[SevenNet-0 (machine-learned potential)] Cd2Zr3O8 [C2/m, #12]: G_Hill = 27.87 GPa, VRH Young's modulus = 76.56 GPa, polycrystalline Poisson's ratio ν (Hill average) = 0.373, polycrystalline P-wave velocity = 5.052 km/s, transverse wave speed c_T in a polycrystalline solid = 2.271 km/s, Θ_D (elastic) = 310.6 K
[r²SCAN] ScB3N4 [P-4m2] (remark: without LO-TO splitting): highest phonon wavenumber at q = 0 (without LO–TO splitting) = 1104 cm^-1
[HSE] MgScInZn [Pmmm, #47]: volume = 20.3 Å³/atom
[r2SCAN+SOC] AgGa4AlSe8 [P-42m, #111]: m_h* (harmonic average over directions) = 0.895 m_0